First-principles data

Q: What does r2SCAN meta-GGA give for MgTaNbO6 (#163)?
A: The bulk modulus B is 137 GPa.

Q: What does r2SCAN meta-GGA give for Ba5MgAg2 (#140)?
A: The bulk modulus B is 16 GPa.

Task: estimate the r2SCAN meta-GGA result for Ir6Al2B (#225).
Answer: bulk modulus B 292 GPa

Task: estimate the r2SCAN meta-GGA result for LiBaBS3 (P21/c).
Answer: bulk modulus B 38 GPa